ωB97X-D3(BJ) run on gaseous Ni(NH2NH)Cp finished: dipole moment = 3.59 D
ωB97X-D3(BJ) run on gaseous MoO2FI finished: dipole moment = 1.53 D
PBE0-D3(BJ) run on gaseous Mo(PF3)3 finished: dipole moment = 5.56 D, HOMO energy, E_HOMO = -7.12 eV, theoretical E_gap (HOMO-LUMO) = 4.47 eV, vibrational zero-point energy = 86.0 kJ mol⁻¹, standard entropy S° at 298 K = 505 J/(mol K), harmonic frequency of the mode with the highest IR intensity = 851 cm-1
ωB97M-V without VV10//ωB97X-D3(BJ) run on gaseous P(vinyl)2, name: divinylphosphorus finished: dipole moment = 1.11 D